Simulation summary

1. CaAl2TiO6 (R32): DFT (r2SCAN) atomic volume 9.6 A^3/atom
2. ZnHgSSe (P3m1, No. 156): HSE06+D3(BJ) computed minimum direct band gap 0.838 eV
3. cobalt pentlandite (Co9S8), +2% biaxial strain in the (001) plane: DFT (LDA) D(E) averaged from about 0.4 eV below to about 0.4 eV above EF 0.455 states/eV per atom
4. Zn2CdMg3S6 (P3m1, No. 156): PET-OMat-S (machine-learned potential) lowest optical phonon frequency at Γ (imaginary shown as negative) 32.90 cm^-1
5. Si8C5Ge3 (Cm, No. 8), +1.2% uniaxial strain along [001]: DFT (PBEsol) atomic volume 13.7 A^3/atom
6. In2Cu2S3Se (C2, No. 5): DFT (PBEsol) bulk modulus B0 72 GPa
7. HgCd2S3 (P63mc), on the lattice of HgZn2S3: PBE0@PBE computed band-gap energy 2.29 eV
8. Nb2O5 (Cmmm, No. 65), +2.4% uniaxial strain along [100]: DFT (r2SCAN) (remark: doubtful: it includes the strain energy of another functional's geometry) elastic strain energy 8.500 meV/atom
9. Ga3PAsSb (Imm2, No. 44): PET-MAD-S 1.6 (machine-learned potential) formation energy from the elements -0.35 eV atom⁻¹
10. P2CO5 (Imm2, No. 44): PBE+D3(BJ) D(E) averaged from about 0.2 eV below to about 0.2 eV above EF 0.184 states/eV per atom
11. MgNa2SiO4 (C2221, No. 20): LAK electron effective mass 0.45 m_e
12. NbZrHfN3 (Imm2, No. 44), +0.75% biaxial strain in the (100) plane: SevenNet-0 (machine-learned potential) elastic strain energy 1.487 meV/atom, average in-plane stress (tensile positive) 2.701 GPa
13. GaInO3 (Cm, No. 8), -3.6% uniaxial strain along [010]: PET-OMat-S (machine-learned potential) elastic strain energy 9.702 meV/atom, σ (uniaxial, tension positive) -6.851 GPa
14. BiAgF4 (Cmmm, No. 65): RPBE atomic volume 19.5 A^3/atom
15. NiPtCo6Fe6 (P4mm, No. 99), at 8 GPa: EAM (force field) atomic volume 11.0 A^3/atom
16. GeSi7 (Amm2), -0.5% biaxial strain in the (100) plane: DFT (LDA) atomic volume 19.7 A^3/atom